{"formula": "CaCuIn2", "sg": "Cmcm", "case": "(0 1 0) facet, 5.3 Å film", "xc": "BLYP", "remark": "doubtful", "work function φ [eV]": 2.81}
{"formula": "Ti2PtAgAl2", "sg": "P-6m2", "case": "(11-20) facet, 4.4 Å film", "xc": "HSE03", "work function φ [eV]": 4.52}
{"formula": "RuNi4Al5", "sg": "C2/m", "case": "(1 0 0) facet, 11.8 Å film", "xc": "TM", "work function φ [eV]": 4.38}
{"formula": "Sc6As5Se", "sg": "C2/m", "case": "(0 1 0) facet, 17.2 Å film", "xc": "DFT-r2SCAN", "work function φ [eV]": 3.95}
{"formula": "CoAl2Si2", "sg": "C2/m", "case": "(010) surface, 3.7 Å film", "xc": "vdW-DF3-opt1", "work function φ [eV]": 4.71}
{"formula": "FePd2O6", "case": "sheet", "xc": "r2SCAN+rVV10", "work function φ [eV]": 7.22}
{"formula": "Ti2Ge", "case": "(10-10) film, about 12 Å thick, with W for the outermost Ti", "xc": "DFT-HSE06", "remark": "doubtful: this k-mesh is coarse for a metal", "work function φ [eV]": 4.43}
{"formula": "Ba3Pd3Cu", "sg": "C2/m", "case": "(0 0 1) facet, 14.9 Å film", "xc": "DFT-PBEsol", "work function φ [eV]": 2.57}
{"formula": "WRu2Si", "case": "film with its surfaces parallel to the (110) planes, about 8 Å thick (on the ordered crystal's own axes), with Ni for the outermost Ru", "xc": "DFT-PBEsol", "work function φ [eV]": 4.52}
{"formula": "U2SbN2", "sg": "P-3m1", "case": "(11-20) facet, 7.6 Å film", "xc": "DFT-HSE06", "work function φ [eV]": 3.66}
{"formula": "HfAgZn", "case": "(11-20) film, about 9 Å thick, with Au for the outermost Ag", "xc": "DFT-HSE06", "work function φ [eV]": 4.63}
{"formula": "TiRhAs", "sg": "P-62m", "case": "(10-10) facet, 5.6 Å film", "xc": "r2SCAN+SOC", "work function φ [eV]": 4.11}
{"formula": "Zr2MoGe2", "sg": "P4/mbm", "case": "(1 0 0) facet, 10.2 Å film", "xc": "DFT (LDA)", "work function φ [eV]": 4.20}
{"formula": "TiIrO4", "sg": "I41md", "case": "(110) surface, 4.6 Å film", "xc": "DFT-HSE06", "work function φ [eV]": 6.92}
{"formula": "Ta6Nb", "sg": "C2/m", "case": "(100) surface, 15.4 Å film", "xc": "DFT-HSE06", "work function φ [eV]": 4.12}
{"formula": "Ca3Pd2Au7", "sg": "C2/m", "case": "(1 0 0) facet, 13.5 Å film", "xc": "MS0", "work function φ [eV]": 3.86}
{"formula": "Mg4AlSn", "sg": "P4/mmm", "case": "(1 0 1) facet, 15.4 Å film", "xc": "vdW-DF-C09", "work function φ [eV]": 3.34}
{"formula": "CoPdNi", "sg": "C2/m", "case": "(100) surface, 15.9 Å film", "xc": "HISS", "work function φ [eV]": 4.38}
{"formula": "ZrTeS4", "case": "Br at the S position (BrS) (next to 2 Te and 1 Zr) in a sheet, 1 in 48", "xc": "DFT-r2SCAN", "remark": "doubtful: the cells may differ in a second way, such as a distortion that only some of them made, so their differences needn't come from the stated change", "work function φ [eV]": 4.75}
{"formula": "BaAgGa3", "sg": "I4mm", "case": "(1 0 0) facet, 9.0 Å film", "xc": "DFT-PBEsol", "work function φ [eV]": 3.46}
{"formula": "Nb5Pd4Au", "sg": "P4/mmm", "case": "(110) surface, 7.9 Å film", "xc": "DFT-HSE06", "work function φ [eV]": 4.15}
{"formula": "Ti3Nb", "sg": "Amm2", "case": "(0 1 0) facet, 9.5 Å film", "xc": "vdW-DF-cx", "work function φ [eV]": 2.80}
{"formula": "Ta2CrS5Se", "sg": "Cm", "case": "sheet, 2 layers", "xc": "DFT-PBEsol", "remark": "doubtful", "work function φ [eV]": 5.90}
{"formula": "TaMoNiAl", "sg": "F-43m", "case": "(1 1 0) facet, 4.3 Å film", "xc": "DFT-HSE06", "work function φ [eV]": 4.42}